Calculated properties

A neutral Sc antisite on the Ba site (site 2 of 2) in trigonal Fe2ScBa3O9 [P-3m1] (30 atoms/cell) was studied in PBEsol, where its near-Fermi-level density of states (DOS, window half-width ≈ 0.4 eV) equals 0.264 states/eV per atom, its near-EF spin polarization equals -54.60 %, its total spin magnetic moment of the cell equals 13 Bohr magnetons and its maximum local spin moment equals 3.605 Bohr magnetons. Within r2SCAN+rVV10+SOC, trigonal AlNiTh [P31m] is found to have a near-Fermi-level density of states (DOS, window half-width ≈ 0.4 eV) of 0.538 states/eV per atom. Within PBEsol, Cr on the Mn site (next to 4 Mn and 4 Sn) in cubic SnCoMn2 [F-43m] (1/16 substitution) (remark: doubtful) is found to have a near-Fermi-level density of states (DOS, window half-width ≈ 0.4 eV) of 0.939 states/eV per atom, a near-EF spin polarization of 39.19 % and a maximum local spin moment of 3.009 Bohr magnetons. Within r2SCAN+rVV10, Mo on the In site in cubic InPd [Pm-3m] (1/16 substitution) is found to have a near-Fermi-level density of states (DOS, window half-width ≈ 0.4 eV) of 0.337 states/eV per atom, a near-EF spin polarization of -6.37 %, a total spin magnetic moment of the cell of 3.636 Bohr magnetons and a maximum local spin moment of 2.649 Bohr magnetons. A neutral La-on-Zn antisite (14-fold site) in La4PtZn3 [P4/mmm] (32-atom cell) was studied in PBEsol, where its near-Fermi-level density of states (DOS, window half-width ≈ 0.4 eV) equals 0.914 states/eV per atom. Within SG4, Ga on the Sn site in tetragonal SnPdPt6 [P4/mmm] (1/4 substitution) is found to have a near-Fermi-level density of states (DOS, window half-width ≈ 0.4 eV) of 0.989 states/eV per atom. Within MS-PBEl, Pb on the Ru site in B2 RuTi (6.25% Pb-doped) is found to have a near-Fermi-level density of states (DOS, window half-width ≈ 0.4 eV) of 0.382 states/eV per atom. A neutral vacant Au site (next to 10 Au and 2 Ca) in cubic Au7Ca [Fm-3m] (32 atoms/cell) was studied in HSE06, where its near-Fermi-level density of states (DOS, window half-width ≈ 0.4 eV) equals 0.287 states/eV per atom. Within LDA, Ca6Mg5Al [C2/m] is found to have a near-Fermi-level density of states (DOS, window half-width ≈ 0.4 eV) of 0.741 states/eV per atom. Within PBEsol, a neutral Ca interstitial in Ca2Ru2O7 [Imma] (44-atom cell) (remark: doubtful) is found to have a near-Fermi-level density of states (DOS, window half-width ≈ 0.4 eV) of 0.426 states/eV per atom, a near-EF spin polarization of 5.14 %, a total spin magnetic moment of the cell of 4.484 Bohr magnetons and a maximum local spin moment of 1.200 Bohr magnetons. Within HSE12s, monoclinic Pt23PdTe12 [Cm] is found to have a near-Fermi-level density of states (DOS, window half-width ≈ 0.4 eV) of 0.369 states/eV per atom. tetragonal ZnLa2Ca [P4/mmm] was studied in PBEsol, where its near-Fermi-level density of states (DOS, window half-width ≈ 0.4 eV) equals 1.226 states/eV per atom. A neutral Al antisite on the Sc site in tetragonal Al6TiSc [P4/mmm] (32 atoms/cell) was studied in TM, where its near-Fermi-level density of states (DOS, window half-width ≈ 0.4 eV) equals 0.437 states/eV per atom. Within PBEsol, Nb substituting for Sc in ScNi2 [Fd-3m] (1 in 8) is found to have a near-Fermi-level density of states (DOS, window half-width ≈ 0.4 eV) of 0.865 states/eV per atom. A neutral Pd vacancy in Sc2PdCu [Fm-3m] (32-atom cell) was studied in r2SCAN+rVV10, where its near-Fermi-level density of states (DOS, window half-width ≈ 0.4 eV) equals 0.694 states/eV per atom. Within r2SCAN, a neutral Ti vacancy (site 3 of 3) in TaTi5O12 [C2/m] (36-atom cell) is found to have a near-Fermi-level density of states (DOS, window half-width ≈ 0.4 eV) of 0.337 states/eV per atom. Within HSE12, a neutral C interstitial defect in rhombohedral CoFe3Si4 [R3] (32 atoms/cell) is found to have a near-Fermi-level density of states (DOS, window half-width ≈ 0.4 eV) of 0.111 states/eV per atom, a near-EF spin polarization of 82.28 %, a total spin magnetic moment of the cell of 14 Bohr magnetons and a maximum local spin moment of 1.746 Bohr magnetons. L21 AlCo2Mn was studied in r2SCAN-L, where its near-Fermi-level density of states (DOS, window half-width ≈ 0.4 eV) equals 0.689 states/eV per atom, its near-EF spin polarization equals 53.07 % and its maximum local spin moment equals 2.736 Bohr magnetons. A neutral vacant Ti site (site 1 of 2) in rhombohedral InTi3S6 [R-3] (40 atoms/cell) was studied in PBEsol (remark: doubtful), where its near-Fermi-level density of states (DOS, window half-width ≈ 0.4 eV) equals 0.371 states/eV per atom. Within r2SCAN+rVV10, Sb on the Te site (site 4 of 6) in monoclinic Ge3Bi2Te6 [Cm] (1/18 substitution) is found to have a near-Fermi-level density of states (DOS, window half-width ≈ 0.4 eV) of 0.172 states/eV per atom. NbMoS3Se [P1] was studied in HSE06+D3(BJ), where its near-Fermi-level density of states (DOS, window half-width ≈ 0.4 eV) equals 0.289 states/eV per atom. orthorhombic CoZrTiSi2 [F222] was studied in N12, where its near-Fermi-level density of states (DOS, window half-width ≈ 0.4 eV) equals 0.921 states/eV per atom, its near-EF spin polarization equals 12.98 % and its maximum local spin moment equals 0.537 Bohr magnetons. A neutral Sb interstitial in ScSb [P63/mmc] (32-atom cell) was studied in OFR2, where its near-Fermi-level density of states (DOS, window half-width ≈ 0.4 eV) equals 0.295 states/eV per atom. Sn on the In site in tetragonal InAu5Ge [P4/mmm] (1/4 substitution) was studied in SG4, where its near-Fermi-level density of states (DOS, window half-width ≈ 0.4 eV) equals 0.330 states/eV per atom. Within HSE06, Cd on the Sn site in hexagonal SnNiLa3 [P6_3/mmc] (1/6 substitution) is found to have a near-Fermi-level density of states (DOS, window half-width ≈ 0.4 eV) of 0.822 states/eV per atom. Within r2SCAN, orthorhombic Al2TiLa3O9 [Cmmm] is found to have a near-Fermi-level density of states (DOS, window half-width ≈ 0.4 eV) of 0.188 states/eV per atom, a near-EF spin polarization of 58.13 % and a maximum local spin moment of 0.585 Bohr magnetons. A neutral vacant Ge site (next to 6 Pt and 2 Si) in monoclinic PdPt7Ge2Si6 [Pm] (32 atoms/cell) was studied in PBEsol, where its near-Fermi-level density of states (DOS, window half-width ≈ 0.4 eV) equals 0.252 states/eV per atom. Ga on the Fe site (site 1 of 6) in hexagonal CoFe11 [P-6m2] (2.27% Ga-doped) was studied in r2SCAN, where its near-Fermi-level density of states (DOS, window half-width ≈ 0.4 eV) equals 1.015 states/eV per atom, its near-EF spin polarization equals -68.40 %, its total spin magnetic moment of the cell equals 115.4 Bohr magnetons and its maximum local spin moment equals 2.614 Bohr magnetons. Within r2SCAN+rVV10, Co substituting for Al (site 3 of 3) in FeAl6 [Cmcm] (1 in 24) is found to have a near-Fermi-level density of states (DOS, window half-width ≈ 0.4 eV) of 0.339 states/eV per atom. tetragonal Al5PtRh4 [P4/mmm] was studied in LAK, where its near-Fermi-level density of states (DOS, window half-width ≈ 0.4 eV) equals 0.292 states/eV per atom. Within r2SCAN, As on the Sn site (site 3 of 4) in monoclinic Sn6AuNi [C2/m] (1/24 substitution) is found to have a near-Fermi-level density of states (DOS, window half-width ≈ 0.4 eV) of 0.449 states/eV per atom. A neutral In vacancy (6-fold site) in AuAg4In7 [Amm2] (24-atom cell) was studied in HSE12s, where its near-Fermi-level density of states (DOS, window half-width ≈ 0.4 eV) equals 0.334 states/eV per atom.